First-principles data

FeCoB in Fmmm, No. 69 was studied in DFT (r2SCAN), where its C44 equals 142 GPa, its C55 equals 164 GPa and its C66 equals 141 GPa. YP5O14 in C2/c, No. 15 was studied in DFT (r2SCAN), where its C11 equals 115 GPa, its C12 equals 41.4 GPa, its C13 equals 37.6 GPa, its C22 equals 97.5 GPa, its C23 equals 40.3 GPa and its C33 equals 113 GPa. La2ZrPt4Ga3 in P-4m2, No. 115 was studied in DFT (r2SCAN) (remark: elastically unstable), where its C11 equals 143 GPa, its C12 equals 87.7 GPa, its C13 equals 119 GPa, its C33 equals 171 GPa, its C44 equals 32.4 GPa and its C66 equals -2.2 GPa. MgCoF5 in C2/c, No. 15 was studied in r²SCAN+U, where its C11 equals 196 GPa, its C12 equals 25.5 GPa, its C13 equals 60.0 GPa, its C22 equals 191 GPa, its C23 equals 57.6 GPa and its C33 equals 139 GPa.